DFT-HSE06 gives cubic LuMn6Se8 [Fm-3m] (uniaxially strained by +2% along [111]) (remark: not the ground state) an electronic density of states near the Fermi level (within about 0.4 eV) of 0.133 states/eV per atom, a spin polarisation of the electronic states near the Fermi level of 88.19 % and a largest local spin magnetic moment μ_spin of 4.463 μ_B. r2SCAN+SOC predicts that AgRu2Al3In [Amm2] has an electronic density of states near the Fermi level (within about 0.4 eV) of 0.369 states/eV per atom. vdW-DF gives monoclinic CuSn2Sb3 [Cm] (biaxially strained by +1% in the (001) plane, cell otherwise fixed) an electronic density of states near the Fermi level (within about 0.4 eV) of 0.229 states/eV per atom. r2SCAN+D3(BJ) predicts that Pt5S3Se6Te [P3m1] (+2.25% biaxial strain in the (0001) plane, other dimensions held) has an electronic density of states near the Fermi level (within about 0.4 eV) of 0.247 states/eV per atom, a strain energy per atom of 14.85 meV atom⁻¹ and a mean in-plane normal stress in the tension-positive convention of 5.003 GPa. DFT-HSE06 gives trigonal Sc2BiSb [P3m1] (P3m1 ordered phase, 25% dissimilar pairs) an electronic density of states near the Fermi level (within about 0.4 eV) of 0.150 states/eV per atom. vdW-DF3-opt1 predicts that hexagonal Ni7AuIn4 [P-6m2] has an electronic density of states near the Fermi level (within about 0.4 eV) of 0.723 states/eV per atom. DFT (LDA) gives NbPt4S6Se4 [P3m1] an electronic density of states near the Fermi level (within about 0.4 eV) of 0.227 states/eV per atom. DFT-PBEsol gives monoclinic Mn3Pt7 [C2/m] (ferromagnetic configuration) an electronic density of states near the Fermi level (within about 0.4 eV) of 0.868 states/eV per atom, a spin polarisation of the electronic states near the Fermi level of 37.53 % and a largest local spin magnetic moment μ_spin of 3.703 μ_B. WC predicts that orthorhombic Mg4La2AuAg [Amm2] (Amm2 ordered phase, 44% dissimilar pairs) has an electronic density of states near the Fermi level (within about 0.4 eV) of 0.652 states/eV per atom. DFT-r2SCAN gives Mn4GaAl3 [Pmmm] (no spin) an electronic density of states near the Fermi level (within about 0.4 eV) of 1.755 states/eV per atom and an energy relative to the FM-initialized state of 984.1 meV per Mn atom. DFT-PBEsol gives Ir12Co2Ru [I4/m] an electronic density of states near the Fermi level (within about 0.4 eV) of 1.050 states/eV per atom, a spin polarisation of the electronic states near the Fermi level of -2.34 % and a largest local spin magnetic moment μ_spin of 1.086 μ_B. v2-sregTM gives monoclinic Pt4Ni5 [C2/m] (ferromagnetic configuration) an electronic density of states near the Fermi level (within about 0.4 eV) of 1.228 states/eV per atom, a spin polarisation of the electronic states near the Fermi level of -50.53 % and a largest local spin magnetic moment μ_spin of 0.823 μ_B.